Calculated properties

formula	symmetry	functional	DOS near E_F (about ±0.2 eV) [states/eV per atom]
WNbS2Se2	P-6m2	optB88-vdW	0.478